Computed values

Crystal & Symmetry & System & Functional & Remark & Result \\
\hline
Si(100)-(2×1) with the dangling bond of each dimer atom saturated by H & - & cell's unreacted Si-H bonds (4, held in place) around the step Si-H* + RuCp2 → Si-Ru(C5H5)* + CpH, cell covering 1.2 square nanometres & PBEsol Born charges & not checked against measurements; the product may have lower forms; rough, from few k-points & total infrared stretching intensity after the reaction step, polarised perpendicular to the surface 34 km/mol \\
4H-SiC & - & defect pair of interstitial C and interstitial C, 4H polytype, charge +2, Cs symmetry, local vibrational mode: the 2nd highest of 4 & r2SCAN & - & fraction of the mode's kinetic energy on the other of the two defect C atoms 0.38; fraction of the mode's kinetic energy on one C atom 1.41 Å from the defect C atom 0.30; fraction of the mode's kinetic energy on one C atom 1.36 Å from the defect C atom 0.22; fractional contribution of one of the defect's two carbon atoms to the kinetic energy of the mode 0.09; angle between the c axis and the displacement of the other of the two C atoms in the defect 51 ° \\
gaseous Te(vinyl)Cl & - & name: chloro(vinyl)tellurium & ωB97M-V//ωB97X-D3(BJ) & not checked against measurements & vertical ionization energy 8.25 eV; ionization energy (adiabatic) 8.20 eV; vertical electron affinity 0.51 eV; adiabatic electron affinity 1.63 eV; vertical detachment energy (VDE) of the anion 2.71 eV \\
wurtzite ZnO with Cd on 50% of the cation sites & - & stress-free, one quasi-random Zn24Cd24O48 cell, single domain & HSE06 & the same calculation in r2SCAN+rVV10 missed its lab check & d33 19.1 pm/V; d31 -8.6 pm/V; d15 -14.5 pm/V; film piezoelectric modulus d33,f under substrate clamping, along c 8.57 pm/V \\
gaseous Bi(NHMe)3 & - & - & PBE0-D3(BJ) & - & electric dipole moment 1.23 D; highest occupied molecular orbital (HOMO) energy -6.02 eV; calculated HOMO-LUMO energy gap 5.36 eV; zero-point vibrational correction 422.2 kJ mol⁻¹; standard molar entropy S°_m(298 K) 456 J/(mol K); harmonic frequency of the mode with the highest IR intensity 2975 cm-1 \\
a regular Ga-O bond near the interface of amorphous Al2O3 on amorphous InGaZnO4 & - & 2.3 Å into the amorphous InGaZnO4 from interface 1, total charge 0, reaction: among the atoms of Ga-O + H2, a step that breaks Ga-O, In-O, In-O, In-O, Zn-O, Zn-O, Zn-O, O-Al and H-H and forms In-O, In-O, Zn-O, Zn-H, Zn-O, O-H and O-Al & HSE06 & one path at one site in one model; a more direct path may be much lower; may include a change elsewhere in the stack; not checked against measurements & relative energy of the transition state (zero: separated neutral site and H$_{2}$ gas molecule) 1.56 eV \\
OH-terminated amorphous TiO$_{2}$ (4.1 OH nm⁻²) & - & bis(cyclopentadienyl)dimethylhafnium adsorbed, cell footprint 1.46 nm² & rev-vdW-DF2//r²SCAN+rVV10 & not checked against measurements; one patch of a glass that a learned potential made & energy of molecular adsorption, with negative values meaning bound -0.90 eV \\
Na adatom on free-standing single-layer 1H-MoS$_{2}$ under 2% biaxial tensile strain, with one S vacancy in the top face and one in the bottom face as close as possible & - & initial adsorption site, periodic layer of 79 atoms per supercell & r²SCAN+rVV10 & - & ε$_{HOMO}$ relative to E$_{vac}$ on the atom's side -4.99 eV; E$_{LUMO}$ vs. vacuum level on the side with the atom -4.36 eV \\
amorphous In-Ga-Zn-O (In:Ga:Zn = 1:3:2) & - & O atom (bonded to 4 Zn; 3.75 Å from the defect) at interstitial H (charge -1; as a hydroxyl; nearest metals Ga at 2.4 Å, Zn at 2.5 Å, Zn at 2.5 Å, Zn at 2.7 Å and Ga at 2.7 Å) & LAK on r²SCAN geometries & such values missed their lab check; a learned potential made the glass; metals trap two of the electrons, and in HSE06 such forms are almost never as stable as charge +1; includes a lasting rearrangement of the glass & C_Q (e²qQ/h) of ¹⁷O 2.23 MHz \\
tetragonal (P42/nmc) HfO$_{2}$ doped with 6.25 at.% Sn (cation basis) & - & in-plane lattice fixed to the polar phase's (111) plane at +2% biaxial strain, most stable orientation of this phase, one Hf$_{30}$Sn$_{2}$O$_{64}$ special quasirandom structure & LDA & the same calculation in r2SCAN+rVV10 missed its lab check; the tetragonal cell is distorted, and is tetragonal only on average & ε$_{r}$^S (static, mean) 49.1; clamped static out-of-plane κ for a fourfold axis about 55° to the film normal 26.5; lowest principal clamped static permittivity ε^S 17.9; intermediate principal static dielectric constant at constant strain 33.6; maximum principal static dielectric constant, strain-clamped 95.9 \\
cubic W & Im$\bar{3}$m & Ag replacing W at the peak of the γ-surface path for a 1/2[1$\bar{1}$1] displacement on (110) & RPBE on r²SCAN geometries & not checked against measurements; the reference site may not be converged & E$_{seg}$ at the site nearest the fault plane, negative for binding -0.984 eV \\
polar Pca2₁ orthorhombic HfO$_{2}$ & - & biaxial strain -2% in the (111) film plane, domain-wall-free switching along the path that swaps polar and spacer layers & PBEsol & not checked against measurements & activation barrier for ferroelectric switching 64.1 meV per formula unit; spontaneous polarization P$_{s}$ (half the switched charge along c) 58.3 μC/cm2 \\
isolated Rb⁰–Tc⁰ atom pair & - & state: lowest found, energy reference: free atoms & scalar-relativistic ωB97M-V & not checked against measurements & V(r = 1.4 Å) 35.13 eV; V(r = 1.5 Å) 23.05 eV; V(r = 1.6 Å) 14.84 eV; V(r = 1.8 Å) 5.970 eV; V(r = 2 Å) 2.423 eV; V(r = 2.2 Å) 1.178 eV \\
PtAl & P213 & Pt-Al divacancy & RPBE & not checked against measurements & association energy for Al vacancy and Pt vacancy (positive means attraction) 0.29 eV \\
hydrogenated amorphous silicon carbonitride (SiCN:H) with 39% H (modelled as Si36N22C28H54) & - & one HF molecule, at one cell's lowest site, centred 2.25 Å from the nearest atom of the undisturbed glass, closest contact H to N 1.53 Å, at rest & r²SCAN+rVV10 & the glass is a bond-switching model; for the intact gas, which may also react with the glass & sum of the net Bader charges of the molecule's atoms -0.11 e; intramolecular bond length 1.018 Å; largest shift in position of a host atom 0.13 Å; glass strain energy 0.09 eV \\
slab model of the orthorhombic Pca21 Hf$_{0.5}$Zr$_{0.5}$O$_{2}$ (101) surface (free-standing, 10 cation layers) & - & polar axis along c, alternating Hf and Zr planes, clean surfaces & PBEsol on r²SCAN+rVV10 geometries & not checked against measurements & bulk energy of the parent phase with respect to monoclinic P21/c bulk 55.2 meV per cation; difference in vacuum energy level, positively poled face minus negatively poled face -2.54 eV \\
3R-InSe & - & Sn substituting for Se, Wyckoff 3a site, 3-fold coordinated by In, mean neighbour distance 2.65 Å & r²SCAN+rVV10 & - & shortest Sn–In bond length, q = -1 2.76 Å; Sn displacement from the ideal lattice site, charge state -1 0.47 Å; shortest Sn–In bond length, q = -2 2.78 Å; Sn displacement from the ideal lattice site, charge state -2 0.66 Å \\
amorphous In-Ga-Zn-O (In:Ga:Zn = 4:1:1) & - & O atom (bonded to 4 In; 1.81 Å from the defect) at an O vacancy holding one H (charge -1; as H on metal; the missing O was bonded to 4 In; nearest metals Ga at 1.7 Å, In at 1.7 Å, In at 1.8 Å, In at 3.2 Å and Zn at 3.6 Å) & r2SCAN & such values missed their lab check; a learned potential made the glass; it may ionize in a larger cell; metals trap two of the electrons, and in HSE06 such forms are almost never as stable as charge +1 & C_Q (e²qQ/h) of ¹⁷O -3.04 MHz; η$_{Q}$ 0.63 \\
transition state of the gas-phase silylation TiCpCl3 + SiH4 → Ti(SiH3)CpCl2 + HCl & - & singlet reaction channel & ωB97X-D3(BJ) & - & modulus of the imaginary frequency ω‡ 381 cm-1; sum of Hirshfeld charges on the atoms of the first reactant 0.03 e \\
rock-salt GaN co-doped with 4.17 at.% Zn and 2.08 at.% Ta (cation basis) & - & zero stress, one Ga$_{45}$Zn$_{2}$TaN$_{48}$ special quasirandom structure (SQS) & r2SCAN & the same calculation in r2SCAN+rVV10 missed its lab check & relative energy with respect to the wurtzite phase 886.1 meV per formula unit \\
MgAl$_{2}$O$_{4}$ spinel & - & interstitial Cl & r2SCAN & this charge state isn't settled & shortest Cl–O bond length, q = +3 1.60 Å \\
single O$_{2}$ molecule on a suspended graphene membrane with a nanopore left by one missing six-membered ring and 6 oxygen atoms replacing the rim carbons & - & - & rev-vdW-DF2 on r²SCAN+rVV10 geometries & r2SCAN+rVV10 missed its lab check on the few such cases measured; partly strain, at r2SCAN+rVV10's lattice constant & energy of the penetration transition state with respect to the free gas 0.020 eV; barrier to pass through the sheet from its deepest physisorption well 0.135 eV; overall translocation barrier relative to the in-pore binding site 0.134 eV \\
amorphous In-Ga-Zn oxide (In:Ga:Zn = 5:1:6) & - & O atom (bonded to 1 In, 1 Ga and 1 Zn at 1.84 to 2.14 Å), defect-free, quenched sample 4 & r²SCAN with semicore states & such values missed their lab check; a learned potential made the glass & C_Q (e²qQ/h) of ¹⁷O -4.78 MHz \\
surface reaction SiH$_{4}$(a) → SiH$_{3}$(a) + H(a) on the Si termination of CoSi$_{2}$(111) in the presence of 16.1 preadsorbed Si atoms per nm² & - & 1.12 nm² of surface per periodic cell & rev-vdW-DF2 & not checked against measurements & reaction energy E$_{rxn}$, non-interacting separate adsorbates -0.90 eV \\
AlN & P6$_{3}$mc & periodically ordered alloy containing 1 Ge_Al per 8 Al lattice sites, hexagonal wurtzite, P3m1-symmetric Al$_{7}$GeN$_{8}$ cell with no net charge, shear deformation in the (10$\bar{1}$0)[$\bar{1}$2$\bar{1}$0] system, otherwise stress-free & PBEsol & not checked against measurements; earlier instabilities weren't tested & ideal shear strength (first maximum of the true stress) 14.9 GPa; engineering shear strain at peak shear stress 24.5 %; ideal shear strength change (τ$_{alloy}$ − τ$_{host}$)/τ$_{host}$ -11.4 % \\
aqueous-phase [TeOF(OH)$_{4}$]− & - & octahedral coordination, spin singlet & B3LYP-D4/C-PCM with 12 explicit outer waters & - & average bond distance r(Te–F) 1.990 Å; Te–oxo bond length (avg.) 1.885 Å; Te–O(H) bond length (avg.) 1.974 Å; number of H-bonds donated by the solute to the outer waters 4; n$_{HB}$ accepted from outer-shell waters 7 \\
a 2-atom Cu cluster on Cu(100) & - & lowest form found, unreacted with the surface & PBEsol & the same calculation in r2SCAN+rVV10 missed its lab check & average adatom–adatom binding energy per atom of the cluster, isolated-adatom reference (positive = attractive) 0.19 eV; detachment energy of one atom to an isolated adatom 0.37 eV; formation energy per metal atom (reference: bulk metal) 0.53 eV; E$_{bind}$ per atom, free-atom reference (positive = stable) 3.55 eV \\
gas-phase reaction AlEtCl2 → AlEtCl + Cl & - & - & PBE0-D3(BJ) & not checked against measurements & bond-breaking enthalpy at 298 K 482.8 kJ mol⁻¹; molar reaction entropy Δ_rS_m at 298 K and 1 bar 143 J/(mol K) \\
initially bare Pt(111), after adsorbing 3.7 O per nm² & - & reaction O(g) → O(surface), 0.80 nm² cell & RPBE//r²SCAN+rVV10 & r2SCAN+rVV10 missed its lab check; r2SCAN+rVV10's magnetism here may be an artefact & mean ΔE$_{rxn}$ from zero up to this coverage -3.70 eV \\
CH3NCC(CH2)O dissociation into CH3NC and CH2CO on the Ni-terminated (100) surface of δ-Ni2Si (lattice axes b < a < c) & - & - & rev-vdW-DF2 & not checked against measurements & reaction energy E$_{rxn}$, non-interacting separate adsorbates 0.20 eV \\
the gas-phase dissociation MoO2Cl2⁻ → MoO2Cl + Cl⁻ & - & - & ωB97M-V//ωB97X-D3(BJ) & not checked against measurements & dissociation energy at 0 K 3.30 eV \\
amorphous In-Zn-O with In:Zn = 5:1 & - & Zn atom (bonded to 5 O; 2.52 Å from the defect) at interstitial H (charge -1; as a hydroxyl; nearest metals Zn at 2.5 Å, In at 2.6 Å, In at 2.8 Å, In at 2.9 Å and In at 2.9 Å) & HSE06 on r²SCAN geometries & such values missed their lab check; a learned potential made the glass; it may ionize in a larger cell; metals trap two of the electrons, and in HSE06 such forms are almost never as stable as charge +1; includes a lasting rearrangement of the glass; the sign means little, as η is near 1 & ⁶⁷Zn quadrupole coupling C_Q (eQV_zz/h) -13.1 MHz \\